tetragonal zirconia (+1.5% shear strain between [001] and [110]) was studied in rigid-ion Morse (force field) (remark: doubtful), where its strain energy per atom equals 0.859 meV atom⁻¹ and its shear component of the stress tensor equals 1.667 GPa. Within PET-MAD-S 1.6 (machine-learned potential), L12 Pt3Al (+1% biaxial strain in the (111) plane) is found to have a strain energy per atom of 3.506 meV atom⁻¹ and a mean in-plane normal stress in the tension-positive convention of 3.675 GPa. Within PET-OMat-S (machine-learned potential), Rh6CuNiAl4 (space group I4/mmm) (-2.4% biaxial strain in the (001) plane) is found to have a strain energy per atom of 13.19 meV atom⁻¹ and a mean in-plane normal stress in the tension-positive convention of -6.483 GPa. Cs3AuGe4 (space group Pmmn) (+2.4% biaxial strain in the (001) plane) was studied in DFT (PBEsol), where its strain energy per atom equals 3.586 meV atom⁻¹ and its mean in-plane normal stress in the tension-positive convention equals 0.731 GPa. Sc3Hf2ZrRu3Ir3 (space group Imm2) (-2.25% biaxial strain in the (010) plane) was studied in MACE-MPA-0 (machine-learned potential), where its strain energy per atom equals 17.75 meV atom⁻¹ and its mean in-plane normal stress in the tension-positive convention equals -7.747 GPa. Within PET-OMat-S+D3(BJ) (machine-learned potential), C12H8AuN5O3 (space group C2) (+1.5% biaxial strain in the (001) plane) is found to have a strain energy per atom of 0.470 meV atom⁻¹ and a mean in-plane normal stress in the tension-positive convention of 0.413 GPa. Within PET-MAD-S 1.6+D3(BJ) (machine-learned potential), ZrSnPtS6 (space group P3m1) (-0.5% biaxial strain in the (0001) plane) is found to have a strain energy per atom of 0.592 meV atom⁻¹ and a mean in-plane normal stress in the tension-positive convention of -0.902 GPa. Within PET-OMAD-S (machine-learned potential), La3Ru2Ge3 (space group C2/m) (-1% biaxial strain in the (010) plane) is found to have a strain energy per atom of 2.054 meV atom⁻¹ and a mean in-plane normal stress in the tension-positive convention of -1.463 GPa. PdPt5 (space group C2/m) (-0.75% uniaxial strain along [010]) was studied in CHGNet 0.3.0 (machine-learned potential), where its strain energy per atom equals 0.246 meV atom⁻¹ and its uniaxial tensile stress (negative in compression) equals -0.754 GPa. Within SevenNet-0 (machine-learned potential), zinc-blende beryllium sulfide (space group F-43m) (+0.75% biaxial strain in the (111) plane) is found to have a strain energy per atom of 1.000 meV atom⁻¹ and a mean in-plane normal stress in the tension-positive convention of 1.457 GPa. Hf2TiPd4P4 (space group Pm) (-2.25% uniaxial strain along [001]) was studied in DFT (PBEsol), where its strain energy per atom equals 6.125 meV atom⁻¹ and its uniaxial tensile stress (negative in compression) equals -5.543 GPa. Within CHGNet 0.3.0 (machine-learned potential), CeCoSi (space group P4/nmm) (+1.5% uniaxial strain along [001]) is found to have a strain energy per atom of 0.535 meV atom⁻¹ and a uniaxial tensile stress (negative in compression) of 0.606 GPa. BaAl2O4 (space group P6322) (-2.4% biaxial strain in the (0001) plane) was studied in MACE-MPA-0 (machine-learned potential), where its strain energy per atom equals 10.52 meV atom⁻¹ and its mean in-plane normal stress in the tension-positive convention equals -4.676 GPa. Fe7Co2 (space group P-3m1) (+0.5% biaxial strain in the (0001) plane) was studied in EAM (force field), where its strain energy per atom equals 0.689 meV atom⁻¹ and its mean in-plane normal stress in the tension-positive convention equals 1.890 GPa. ordered Mg0.125Zn0.875O (space group Cm) (+1.6% biaxial strain in the (100) plane) was studied in PET-OMAD-S+D3(BJ) (machine-learned potential), where its strain energy per atom equals 2.905 meV atom⁻¹ and its mean in-plane normal stress in the tension-positive convention equals 2.534 GPa. Y3Cu4Ge4 (space group Immm) (+1.5% uniaxial strain along [001]) was studied in HSE06 hybrid DFT, where its strain energy per atom equals 2.303 meV atom⁻¹ and its uniaxial tensile stress (negative in compression) equals 2.737 GPa. HfAu5Zn4 (space group P4/mmm) (+1% biaxial strain in the (001) plane) was studied in r2SCAN meta-GGA (remark: doubtful), where its strain energy per atom equals 1.117 meV atom⁻¹. Within MACE-MPA-0 (machine-learned potential), Tl2CuCl2Br2 (space group I4/mmm) (-1% biaxial strain in the (110) plane) is found to have a strain energy per atom of 0.578 meV atom⁻¹ and a mean in-plane normal stress in the tension-positive convention of -0.324 GPa. Within rev-vdW-DF2, a 2D slab of AlSe (aluminum monoselenide) (-2% biaxial strain in its plane) is found to have a strain energy per atom of 7.535 meV atom⁻¹ and an average in-plane stress σ2D (+ tensile, − compressive) of -2.058 N/m. Within EAM (force field), Cu4Al (space group P2_13) (-2% biaxial strain in the (110) plane) is found to have a strain energy per atom of 2.848 meV atom⁻¹ and a mean in-plane normal stress in the tension-positive convention of -1.758 GPa. HfSSe (space group P63mc) (+1.5% uniaxial strain along [1-100]) was studied in DFT-LDA, where its strain energy per atom equals 1.841 meV atom⁻¹ and its uniaxial tensile stress (negative in compression) equals 1.913 GPa. FeSi-type chromium monosilicide (+3% biaxial strain in the (111) plane, other dimensions held) was studied in r2SCAN meta-GGA (remark: doubtful), where its strain energy per atom equals 32.84 meV atom⁻¹. Pu3Sn (space group P4mm) (+1.5% biaxial strain in the (100) plane, other dimensions held) was studied in MACE-MPA-0 (machine-learned potential) (remark: doubtful), where its strain energy per atom equals 4.122 meV atom⁻¹ and its mean in-plane normal stress in the tension-positive convention equals 1.621 GPa. CdZn7O8 (space group P3m1) (-1% biaxial strain in the (11-20) plane) was studied in DFT (PBEsol), where its strain energy per atom equals 1.398 meV atom⁻¹ and its mean in-plane normal stress in the tension-positive convention equals -1.690 GPa.